Task: estimate the rev-vdW-DF2 result for SiF₂I₂* → SiF₂I* + I* on the Si-terminated NbSi₂(101̄2) surface (remark: not checked against measurements).
Answer: reaction energy (each species adsorbed separately) -1.62 eV

Task: estimate the ωB97M-V//r2SCAN+rVV10 result for the reaction [C5H15N2Si]* + Ru(tmm)(CO)3 → [C5H15N2Si]Ru(tmm)(CO)2* + CO (Ru(tmm)(CO)3 = tricarbonyl(trimethylenemethane)ruthenium) at a full inhibitor layer of tris(dimethylamino)(methyl)silane (bound by SiMe(NMe2)3 + H* → SiC5H15N2* + C2H7N; 0.7 per nm²) on methyl-terminated amorphous SiO₂ with residual OH (2.8 Si-CH₃ and 1.4 OH per nm²), a model of SiOCH (1.45 nm² cell) (remark: not checked against measurements; one patch of a glass that a learned potential made; the slab may have a lower form).
Answer: reaction energy (from the separated reactants to the adsorbed products) 0.21 eV and reaction energy (from the separated reactants to the separated products) 0.45 eV

Task: estimate the r2SCAN+rVV10 result for the reaction MoO2Cl2 → MoO2Cl* + Cl* at a full inhibitor layer of ethanethiol (bound by EtSH → C2H5S* + ½ H2; 5.0 per nm²), less one molecule per cell, on clean TiN(100) surface (1.78 nm² cell) (remark: not checked against measurements; its electronic state is in doubt; other bonds change too; the inhibitors move aside, over an unknown barrier).
Answer: reaction energy (from the separated reactants to the adsorbed products) -3.03 eV

Q: What does optB88-vdW//rev-vdW-DF2 give for splitting of chemisorbed BBB into adsorbed B2 and a boron adatom on Al-terminated θ-CuAl₂(001) (remark: not checked against measurements)?
A: The reaction energy (each species adsorbed separately) is 0.13 eV.

Q: What does RPBE//rev-vdW-DF2 give for *Ta(CH₃)₃Cl₂ + *Al(CH₃)₂Cl → *Ta(CH₃)₃Cl + *Al(CH₃)₂Cl₂ on Al-terminated Al₃Ta(110) (remark: this method puts whole depositions too far uphill; an adsorbed state has a lower form, perhaps behind a barrier)?
A: The reaction energy (each species adsorbed separately) is -1.03 eV.

Q: What does RPBE//rev-vdW-DF2 give for the dissociation of adsorbed (CH₃)₃CNH₂ into adsorbed (CH₃)₃CNH and H on Mo(111) (remark: not checked against measurements)?
A: The reaction energy (each species adsorbed separately) is -0.35 eV.

Task: estimate the r2SCAN+rVV10//rev-vdW-DF2 result for the carbon-depositing step CNH* → NH* + C* on the (0001) face of cobalt (remark: not checked against measurements).
Answer: reaction energy (each species adsorbed separately) 0.13 eV

Task: estimate the r2SCAN+rVV10//rev-vdW-DF2 result for the reaction SiCl3* → SiCl2* + Cl* on Si-terminated C49-TiSi2(021) (axes a < c < b) (remark: not checked against measurements).
Answer: reaction energy (each species adsorbed separately) -0.65 eV

Q: What does r2SCAN+rVV10//rev-vdW-DF2 give for the reaction N2H4* → NH2NH* + H* on Ru(0001) precovered with 2.5 acac per nm² (1.59 nm² cell, acac: acetylacetonate) (remark: not checked against measurements)?
A: The reaction energy (each species adsorbed separately) is 0.46 eV.

Task: estimate the ωB97M-V//r2SCAN+rVV10 result for the reaction [C2H3O2]* + Ru(tmm)(CO)3 → [C2H3O2]Ru(tmm)(CO)2* + CO (Ru(tmm)(CO)3 = tricarbonyl(trimethylenemethane)ruthenium) at a full inhibitor layer of acetic acid (bound by AcOH + NH2* → C2H3O2* + NH3; 4.3 per nm²) on non-crystalline Si₃N₄ with 4.3 surface NH₂ and 4.3 surface NH per square nanometer (1.16 nm² cell) (remark: not checked against measurements; its edge-sharing tetrahedra may be unusually reactive; one patch of a glass that a learned potential made; the slab has a lower form).
Answer: reaction energy (from the separated reactants to the adsorbed products) 0.60 eV and reaction energy (from the separated reactants to the separated products) 0.73 eV

Q: What does r2SCAN+rVV10//rev-vdW-DF2 give for the reaction CH3CNCH3* → CH3NCCH2* + H* on Si-terminated MnP-type RhSi(011) (axes b < a < c) (remark: not checked against measurements)?
A: The reaction energy (each species adsorbed separately) is 0.31 eV.

Q: What does rev-vdW-DF2 give for cyclo[CH(O)CHCHCHCH](ads) → CHCHCHCHCHO(ads) on Cu(111) (remark: not checked against measurements)?
A: The reaction energy (each species adsorbed separately) is 0.16 eV.

Q: What does r2SCAN+rVV10 give for the ligand transfer F* + Hhfac → hfac* + HF, which hands hfac to a top Hf atom (originally bonded to 6 F) on amorphous HfF4 (1.39 nm² cell) (remark: not checked against measurements; one site of one small amorphous model; the product has a lower form)?
A: The reaction energy (from the separated reactants to the separated products) is 0.51 eV and the desorption energy of the gaseous product is 0.53 eV.

Task: estimate the RPBE//rev-vdW-DF2 result for Ni(CH₂CHCH₂)₂(a) → Ni(CH₂CHCH₂)(a) + CH₂CHCH₂(a) at the Si-terminated NiSi₂(111) surface (remark: this method puts whole depositions too far uphill).
Answer: reaction energy (each species adsorbed separately) -0.61 eV

Task: estimate the RPBE//r2SCAN+rVV10 result for the reaction NH2* + H* → NH3(g) (recombinative desorption) at two neighbouring top atoms (Ga-NH2 and Ga-H) on (0001) surface of GaN with hydrogen coverage outside the reaction site and a single aluminum atom in the nearest like top-layer position not bonded to that site (H on three top atoms in four, 1.05 nm² cell) (remark: not checked against measurements; the surface rearranged as it relaxed).
Answer: reaction energy (to the separated products) 2.04 eV, reaction energy (to the adsorbed products, before desorption) 0.82 eV and desorption energy of the gaseous product 1.22 eV

Q: What does RPBE//r2SCAN+rVV10 give for the etch step H(g) → H (on its neighbour Si), with the surface's Si-Si parted (the first reaction of H• near the Si-Si back bond of (*Si)2(*SiF)SiF) on Si(100)-(2×1) passivated with one F per dimer atom (two per dimer) (1.18 nm² cell) (remark: not checked against measurements)?
A: The reaction energy (from the separated reactants to the product) is -0.86 eV.

Q: What does RPBE//rev-vdW-DF2 give for the reaction Ni(CH2CHCH2)(Cp)* → Ni(Cp)* + CH2CHCH2* on Ni-terminated δ-Ni2Si(100) (axes b < a < c) (remark: this method puts whole depositions too far uphill)?
A: The reaction energy (each species adsorbed separately) is -0.64 eV.

Q: What does r2SCAN+rVV10//rev-vdW-DF2 give for cyclo[C(CH)CHCHCHCH]* → cyclo[C(C)CHCHCHCH]* + H* on Rh(211) (remark: not checked against measurements; the slab's lower magnetic state isn't used)?
A: The reaction energy (each species adsorbed separately) is -0.46 eV.

Q: What does rev-vdW-DF2 give for the dissociation of SiI₂OC(CH₃)(CHC(CH₃)(O))* into acac* and SiI₂* on Si-terminated CoSi₂(111) (acac: acetylacetonate) (remark: not checked against measurements)?
A: The reaction energy (each species adsorbed separately) is 0.53 eV.

Task: estimate the rev-vdW-DF2 result for *TiBr₄ + *AlH₃ → *AlH₃Br + *TiBr₃ on Al-terminated Al₃Ti(110) (remark: this method puts whole depositions too far uphill; the program warned about an electronic state).
Answer: reaction energy (each species adsorbed separately) 0.09 eV

Task: estimate the PBE0-D3(BJ) on r2SCAN+rVV10 geometries result for the reaction Si-O + NH3 → Si-NH2 + H-O of one molecule with one Si-O bond in amorphous SiOₓ with x = 1.75 (modelled as Si40O70) (at one 1.63 Å bond picked for a low transition state, with the attacked Si bonded to 4 O, and the leaving O to 2 Si at an angle of 140° to the bond) (remark: the same calculation in r2SCAN+rVV10 missed its lab check on reaction energies; the glass is a bond-switching model).
Answer: reaction energy (from the free gas and the empty glass, negative if favourable) -0.02 eV

Task: estimate the optB88-vdW//r2SCAN+rVV10 result for the reaction C3H9OSi* + H2O → C3H10OSi + OH* at a full inhibitor layer of (dimethylamino)trimethylsilane (bound by SiMe3(NMe2) + H* → SiC3H9* + C2H7N; 2.7 per nm²) on amorphous MoO₃, OH coverage 4.1 nm⁻² (native MoOx model) (1.46 nm² cell) (remark: r2SCAN+rVV10 missed its lab check on layers' densities and losses; one patch of a glass that a learned potential made).
Answer: reaction energy (from the separated reactants to the adsorbed products) -0.09 eV, reaction energy (from the separated reactants to the separated products) 0.85 eV and desorption energy of the gaseous product 0.94 eV

Q: What does rev-vdW-DF2 give for the reaction IrO(CH2CHCH2)* → IrO* + CH2CHCH2* on Ir(211) (remark: this method puts whole depositions too far uphill)?
A: The reaction energy (each species adsorbed separately) is -1.02 eV.

Task: estimate the rev-vdW-DF2//r2SCAN+rVV10 result for the etch step *TiF2 + *O + HF(g) + H2O(g) → *TiF2-F + *O-H + H2O(g) (HF splitting its H-F bond over TiF2 and O, with H2O as the proton's relay) on fluorinated anatase TiO2(101), with 5.2 terminal F and 5.2 bridging F per nm² (1.16 nm² cell) (remark: not checked against measurements; the product is barely a minimum).
Answer: reaction energy (from the separated reactants to the adsorbed products, before desorption) -0.04 eV and desorption energy of the gaseous product 0.67 eV

Task: estimate the optB88-vdW//rev-vdW-DF2 result for the reaction Mo((CH3)3CN)2(CH3NCH2)(N(CH3)2)* → Mo((CH3)3CN)2(N(CH3)2)* + CH3NCH2* on Si-terminated hexagonal MoSi2(10-11) (remark: this method puts whole depositions too far uphill).
Answer: reaction energy (each species adsorbed separately) -1.21 eV

Q: What does optB88-vdW//rev-vdW-DF2 give for the dissociation of adsorbed CH₂C(CH)OH into adsorbed CH₂C(CH)O and H on Ni(111) (remark: not checked against measurements)?
A: The reaction energy (each species adsorbed separately) is 0.05 eV.

Q: What does RPBE//rev-vdW-DF2 give for the reaction Ni(CH2CHCH2)(Cp)* → Ni(CH2CHCH2)* + (Cp)* on Ni/Si-terminated NiSi(111) (remark: this method puts whole depositions too far uphill)?
A: The reaction energy (each species adsorbed separately) is -1.96 eV.

Q: What does optB88-vdW//rev-vdW-DF2 give for the bond-breaking step that turns adsorbed CH₃NH₂ into adsorbed CH₂NH₂ plus hydrogen adatom on Al/Ir-terminated IrAl(110) (remark: not checked against measurements)?
A: The reaction energy (each species adsorbed separately) is -0.14 eV.

Task: estimate the rev-vdW-DF2 result for *AlH(CH₃)₂Cl + *RuCl₃ → *Al(CH₃)₂Cl + *RuHCl₃ on Al-terminated RuAl(100) (remark: this method puts whole depositions too far uphill; a bond is so stretched that an adsorbate may be little more than its pieces).
Answer: reaction energy (each species adsorbed separately) -0.47 eV

Q: What does HSE06-D3(BJ)//r2SCAN+rVV10 give for the reaction O-H* + Zr(NMe2)4 → O-Zr(NMe2)3* + HNMe2 (first ligand exchange) on hydroxylated monoclinic ZrO₂(001) with 7.5×10¹⁴ cm⁻² bridging OH groups (1.07 nm² cell) (remark: not checked against measurements)?
A: The reaction energy (from the separated reactants to the separated products, at the best site found) is -2.97 eV.

Task: estimate the r2SCAN+rVV10//rev-vdW-DF2 result for the ALD surface step TiI₂* + H* → TiI* + HI* on the Al-terminated γ-TiAl(110) slab (remark: this method puts whole depositions too far uphill; the energy of spin polarization is rev-vdW-DF2's; the slab's lower magnetic state isn't used).
Answer: reaction energy (each species adsorbed separately) 2.61 eV

Q: What does r2SCAN+rVV10 give for the etch step *AlF + *NH + HCl(g) → *AlF-Cl + *NH-H (HCl splitting its H-Cl bond over AlF and NH) on (101̄0) face of AlN with one F adsorbed on each topmost Al site and one H on each topmost N site (0.93 nm² cell) (remark: not checked against measurements; other bonds change too)?
A: The reaction energy (from the separated reactants to the product, at the best site found) is 1.34 eV.